DFT results

With r2SCAN+U, we obtain for Sr<sub>2</sub>CoPdO<sub>5</sub> in Cmc2<sub>1</sub>, orthorhombic an average partial charge on strontium by Bader partitioning of 1.59 e, an average partial charge on cobalt by Bader partitioning of 1.29 e, an average partial charge on palladium by Bader partitioning of 1.35 e and an average partial charge on oxygen by Bader partitioning of -1.16 e.

Calculations on B-type Tm<sub>2</sub>Si<sub>2</sub>O<sub>7</sub> with r²SCAN (remark: 4f levels left out) yield an energy above the hull (EAH) of 22 meV/atom and a density of 6.63 g/cm3. Experimentally, Tm2Si2O7 (type C (monoclinic), C2/m) has a density of 5.91 g/cm³ (powder, X-ray density).

Calculations on Cs<sub>3</sub>TlU<sub>2</sub>Se<sub>6</sub> in C2/m, monoclinic with r2SCAN+rVV10 yield an energy above the hull (EAH) of 0.0 meV/atom, a cohesive energy E<sub>c</sub> of 4.18 eV per atom, a density of 6.20 g/cm3 and a formation energy per atom including spin-orbit coupling of -1.431 eV per atom.

With r²SCAN, we obtain for BaAlSn in P-6m2, hexagonal a C11 of 93.3 GPa, a C12 of 33.1 GPa, a C13 of 18.5 GPa, a C33 of 59.7 GPa and a C44 of 28.2 GPa.

With r²SCAN, we obtain for Ba<sub>2</sub>Ag<sub>6</sub>ZnSn in R-3m, rhombohedral an abs. cross section per particle volume (small sphere in water, 400–700 nm) of 28 μm²/μm³ and an abs. cross section per particle volume (small sphere in water, 700–1350 nm) of 5.8 μm²/μm³.

With HSE, we obtain for Y<sub>2</sub>ScVO<sub>6</sub> in R3, rhombohedral a calculated direct band gap of 3.17 eV.

Calculations on SrYTe2 in R-3m with r2SCAN+rVV10 yield a ρλ product along the least favorable axis of 30.8 ×10⁻¹⁶ Ω m².

Calculations on C<sub>4</sub>H<sub>12</sub>Cl<sub>2</sub>FeO<sub>4</sub> in P2<sub>1</sub>/c, monoclinic with r2SCAN+rVV10 yield an average iron spin moment with its induced spin polarisation included of 4 Bohr magnetons.

Calculations on CaI<sub>2</sub>·6H<sub>2</sub>O in P321, trigonal with r2SCAN+rVV10 shifted to the HSE06 gap yield an E<sub>onset</sub> (direct absorption, α = 1/μm) of 4.52 eV, a calculated excess of the optical onset over the energy gap of 0.18 eV, an E<sub>onset</sub> (direct absorption, α = 10/μm) of 6.07 eV, a direct absorption coefficient at 589 nm of 0.00 per μm and a theoretical maximum power conversion efficiency of a 0.5 μm thick solar cell from direct absorption of 0.0 %.

With HSE, we obtain for Tl2PbNiO6 in C2 a calculated direct band gap of 0.36 eV.

With r²SCAN, we obtain for CaAu<sub>6</sub>Sn<sub>2</sub> in P4/mmm, tetragonal a heat of formation of -0.2 eV per atom.

Calculations on CuAuSe<sub>4</sub> in P2<sub>1</sub>/m, monoclinic with r²SCAN yield a ΔE(VB1–VB2) of 0.06 eV.

With r²SCAN, we obtain for the 193Ir Mössbauer parameters of Ti<sub>2</sub>MoIr in P4/mmm, tetragonal a δ<sub>IS</sub> (Ir, rel. to Ir metal) of 1.48 mm/s.

With r2SCAN+U+rVV10, we obtain for Mn<sub>3</sub>VCl<sub>8</sub> in R-3m, rhombohedral an AFM ordering temperature (T<sub>N</sub>) of 19 K, a magnetic transition temperature (MFA) of 37 K, a Weiss constant θ of -23 K, a spin-wave bandwidth of 9.3 meV, a spin-wave velocity along the fastest direction of 0.41 km/s and a min. magnon speed of 0.23 km/s.

Calculations on CaRu<sub>2</sub>GaP in I4mm, tetragonal with r²SCAN yield an abs. cross section per particle volume (small sphere in water, 400–700 nm) of 16 μm²/μm³ and an abs. cross section per particle volume (small sphere in water, 700–1350 nm) of 5.8 μm²/μm³.

With r2SCAN shifted to the HSE06 gap, we obtain for SrCaMgF<sub>6</sub> in P-31c, trigonal a long-wavelength index of refraction of 1.40, a high-frequency relative permittivity of 1.96, a refractive index n (λ = 589 nm) of 1.41, a birefringence Δn at long wavelengths of 0.015, a birefringence at a wavelength of 589 nm of 0.015 and an Abbe's number of 110.

With r²SCAN, we obtain for YTiIr<sub>2</sub>Al in I-4m2, tetragonal a C11 of 177 GPa, a C12 of 134 GPa, a C13 of 137 GPa, a C33 of 233 GPa, a C44 of 17.6 GPa and a C66 of 52.0 GPa.

With r²SCAN, we obtain for Dy2Rh3Ge5 in Ibam a heat of formation of -0.8 eV per atom.

Calculations on NaMnVCl<sub>6</sub> in P-31c, trigonal with r2SCAN+U shifted to the HSE06 gap yield a long-wavelength index of refraction of 1.80, a high-frequency relative permittivity of 3.25, a refractive index n (λ = 589 nm) of 1.86, a birefringence Δn at long wavelengths of 0.045, a birefringence at a wavelength of 589 nm of 0.065 and an E<sub>onset</sub> (direct absorption, α = 1/μm) of 2.67 eV.

Calculations on LaPdAlSi<sub>2</sub> in I-4m2, tetragonal with r²SCAN yield a density of states at the Fermi level of 0.24 per eV per atom.

With r²SCAN, we obtain for LaIr3AuB in P6/mmm an elastic shear modulus of 74.5 GPa, a modulus of elasticity in tension of 199 GPa, a Poisson's ratio ν of 0.33, a density of 15.5 g/cm3, a bulk modulus under hydrostatic loading of 201 GPa and a universal elastic anisotropy (A<sub>U</sub>) of 0.13.

Calculations on Gd<sub>2</sub>Te<sub>4</sub>O<sub>11</sub> in C2/c, monoclinic with r²SCAN yield a C11 of 156 GPa, a C12 of 34.1 GPa, a C13 of 40.2 GPa, a C22 of 115 GPa, a C23 of 42.7 GPa and a C33 of 76.1 GPa.

Calculations on Pt<sub>7</sub>Zn<sub>3</sub> in C2/m, monoclinic with r²SCAN yield a C46 of 6.4 GPa.

Calculations on Cs<sub>2</sub>KCa<sub>2</sub>Cl<sub>7</sub> in I4/mmm, tetragonal with r2SCAN+rVV10 yield a hole effective mass in the ab plane of 4.2 m₀ and a c-axis hole effective mass of 33 m₀.

With r²SCAN, we obtain for Pt<sub>6</sub>AgSn in P4/mmm, tetragonal a C11 of 261 GPa, a C12 of 197 GPa, a C13 of 201 GPa, a C33 of 263 GPa, a C44 of 68.7 GPa and a C66 of 58.6 GPa.

With r²SCAN, we obtain for Sr2MgZn in P4/mmm an abs. cross section per particle volume (small sphere in water, 400–700 nm) of 37 μm²/μm³ and an abs. cross section per particle volume (small sphere in water, 700–1350 nm) of 8.1 μm²/μm³.

Calculations on Ca<sub>4</sub>PdPt<sub>3</sub> in P4/mmm, tetragonal with r²SCAN yield an elastic shear modulus of 27.3 GPa, a modulus of elasticity in tension of 73.0 GPa, a Poisson's ratio ν of 0.34, a density of 8.45 g/cm3, a bulk modulus under hydrostatic loading of 74.9 GPa and a universal elastic anisotropy (A<sub>U</sub>) of 0.60.

With r²SCAN, we obtain for BaSr<sub>2</sub>Pt<sub>9</sub> in R-3m, rhombohedral a magnitude of C<sub>Q</sub>(Sr) of 6.66 MHz and a position of the highest-frequency peak in the strontium NQR spectrum of 1.11 MHz.

With r2SCAN+rVV10, we obtain for Tl<sub>2</sub>Hg<sub>3</sub>Br<sub>8</sub> in C2/m, monoclinic a bromine 4p band centre (filled states only, valence band top at zero) of -1.61 eV.

Calculations on CaMg14FeO16 in Pmmm with r2SCAN+U yield a bulk modulus B<sub>0</sub> of 161 GPa.

With r²SCAN, we obtain for ordered ScHf<sub>0.5</sub>Zr<sub>0.5</sub> in Pmm2, orthorhombic a heat of formation of 0.1 eV per atom.

Calculations on Nb<sub>12</sub>NiAl<sub>3</sub> in Pmmm, orthorhombic with r²SCAN yield a magnetic polarization J of 0.019 T and a spin polarization at E<sub>F</sub> of 4 %.